Calculated properties

* amorphous HfO$_2$ with 6.7 OH/nm², reaction O-H* + HfCl4 → O-HfCl3* + HCl at a full inhibitor layer of 1,2-ethanedithiol (bound by ethanedithiol + OH* → C2H5S2* + H2O; 3.3 per nm²), less one molecule per cell,, 1.19 nm² surface unit cell: optB88-vdW//r²SCAN+rVV10 (remark: not checked against measurements; one patch of a glass that a learned potential made) ΔE$_r$ for non-interacting reactants going to non-interacting products -0.65 eV
* O-terminated TiN(111) with 1 ML O on the sites of the next N layer and H on 1/3 of the O atoms, reaction CoCp(CO)2 → Co(C5H5)(CO)* + CO (CoCp(CO)2 = dicarbonyl(cyclopentadienyl)cobalt), 0.93 nm² surface unit cell: r²SCAN+rVV10 (remark: not checked against measurements) ΔE$_r$ for non-interacting reactants going to non-interacting products 1.12 eV
* bare W(110), inhibitor layer of (dimethylamino)dimethyl(3,3,3-trifluoropropyl)silane (bound by SiMe2(C2H4CF3)(NMe2) → SiC6H13NF3* + CH3*), 1.48 nm² cell: rev-vdW-DF2//r²SCAN+rVV10 (remark: r2SCAN+rVV10 missed its lab check on layers' densities and losses; this form may be reached only by further steps) maximum coverage before sites run out or added molecules gain over 0.7 eV less than the first 1.3 molecules per nm²
* amorphous SiO2 with 4.1 OH per nm², H2O adsorbed on a full inhibitor layer of CF3COOH (bound by CF3COOH + OH* → C2O2F3* + H2O; 3.4 per nm²), 1.45 nm² cell: HSE06-D3(BJ)//r²SCAN+rVV10 (remark: r2SCAN+rVV10 missed its lab check on layers' densities and losses; one patch of a glass that a learned potential made; the slab has a lower form) molecular E$_{ads}$, negative for exothermic adsorption -0.52 eV